Simulation summary

H_i at the a-SiO2/a-InGaZnO4 interface (model no. 2), host a-SiO2, depth from interface 2: 0.4 Å, bonded neighbors: 1 O at q = +1, 1 Zn at q = -1 | HSE06 (remark: one site in one model; a metastable level; the H stays a proton, with its electrons on the stack's own atoms; its depth differs with its charge; this method missed its lab check; includes rebonding) | E − EV of amorphous InGaZnO4 for the vertical -1 → 0 transition 0.10 eV | E_rel (q: -1 → 0, after the vertical transition) 2.04 eV | configuration coordinate displacement ΔQ for the 0/-1 transition 11.3 amu^½ Å